Within r²SCAN, the (100) surface of RhAg2Zn5 (I4/mmm) (5.9 Å film) (remark: doubtful) is found to have a mean density of states in a window of roughly ±0.2 eV centred on E_F of 0.338 states/eV per atom.
A (010)-oriented surface of Al4 Cu2 Ti3 (C2/m) (slab thickness = 8.5 Å) was studied in PET-OMAD-S (machine-learned potential), where its surface formation energy equals 1.76 J/m^2.
NaLiZnO2 (C2/m) was studied in r²SCAN, where its mean atomic volume equals 11.5 Å³ per atom.
Within r²SCAN, a neutral lutetium vacancy (VLu) in lutetium trifluoride (Pm-3m) (32-atom supercell) (remark: doubtful: two programs disagree under PBEsol) is found to have a computed widest DOS gap near the Fermi level E_F of 5.419 eV.
Within MS0, Ba1 Br1 P1 Sr1 (R3m) (remark: doubtful) is found to have a hole eff. mass (directional harmonic avg.) of 1.960 m_e.
Ir3 Sc5 (P63/mcm) was studied in HSE06, where its mean density of states in a window of roughly ±0.4 eV centred on E_F equals 0.598 states/eV per atom.
Zn substituting for Mg in MgIn2SnAs4 (I-42m) (1 in 4) was studied in r²SCAN, where its computed widest DOS gap near the Fermi level E_F equals 0.474 eV and its computed E_LUMO − E_HOMO equals 0.474 eV.
Within r²SCAN, a sulfur-for-fluorine substitution (SF) in Ba1 Cu1 F1 Se1 (P4/nmm) (1/8 substitution) is found to have a lattice parameter a of 4.254 angstrom, a lattice parameter c of 9.413 angstrom, an average bond length at the dopant site (4 nearest neighbors) of 2.801 angstrom and a ΔV_atom/V_atom of 4.243 %.
Ge7 Si1 Zr4 (Cm) was studied in SevenNet-l3i5 (machine-learned potential), where its bulk modulus equals 109 GPa.
Within PBEsol, the (010) surface of PuOsB4 (Cmmm) (4.7 Å film) (remark: not the ground state) is found to have a mean density of states in a window of roughly ±0.2 eV centred on E_F of 1.381 states/eV per atom, a spin polarization near the Fermi level of 73.24 % and a largest local spin magnetic moment μ_spin of 4.314 Bohr magnetons.
Within PET-OMat-S (machine-learned potential), Zr substituting for Sc (next to 1 As, 3 P and 2 S) in Sc6As2P3S (P-1) (1 in 18) is found to have a substitution energy of 0.49 eV.
A neutral native aluminum interstitial (Al_i) in Al1 Ga6 N8 Y1 (P-42m) (32-atom supercell) was studied in r²SCAN, where its largest displacement of a host atom equals 0.936 angstrom.
Within PBEsol, Ge3Si11 (Cm) is found to have a heat of formation of 0.01 eV/atom.
Within PBEsol, a (10-11)-oriented surface of hcp elemental silver (P63/mmc) (slab thickness = 4.4 Å) is found to have a mean density of states in a window of roughly ±0.2 eV centred on E_F of 0.317 states/eV per atom.
Within WC, Mo1 Ta2 (P4/mmm) is found to have a mean density of states in a window of roughly ±0.4 eV centred on E_F of 0.950 states/eV per atom.
Al1 Ga6 In5 Zn4 (C2/m) was studied in r²SCAN, where its computed E_g equals 0.00 eV.
Within HSE06, Co6 Ti7 (R-3m) is found to have a mean density of states in a window of roughly ±0.4 eV centred on E_F of 0.709 states/eV per atom.
Within RS-DDH, Sr substituting for Nb in Li3NbO4 (I-43m) (1 in 4) (remark: doubtful) is found to have a computed widest DOS gap near the Fermi level E_F of 3.763 eV.
Within PBEsol, a (110)-oriented surface of Ga2 Ge1 Te1 (I-42d) (slab thickness = 16.8 Å) is found to have an electron affinity (EA) of 4.06 eV.
Within r2SCAN+SOC, RhPt2Ga2 (P-3m1) is found to have a computed E_g of 0.00 eV.
In2 Mo1 O8 Sn1 (Cmmm) was studied in PBEsol, where its hole eff. mass (directional harmonic avg.) equals 1.807 m_e, its G_Hill equals 70.67 GPa, its isotropic Young's modulus in the Voigt–Reuss–Hill (VRH) scheme equals 186.9 GPa, its Poisson's ratio from the Hill-averaged bulk and shear moduli equals 0.322 and its v_L (polycrystal) equals 6.484 km s⁻¹.
Within GAM, a (10-11)-oriented surface of Pd3 Ta1 (P63/mmc) (slab thickness = 13.2 Å) (remark: doubtful: it includes the strain energy of another functional's geometry) is found to have a surface formation energy of 1.98 J/m^2.
Ba3 O9 Sc4 (R-3m) was studied in r²SCAN, where its conduction-band effective mass equals 1.80 m_e.
A nickel-for-copper substitution (NiCu) (next to 8 Cu and 4 Ga) in Au1 Cu5 Ga2 (I4/mmm) (1/20 substitution) was studied in PBEsol, where its mean density of states in a window of roughly ±0.4 eV centred on E_F equals 0.320 states/eV per atom.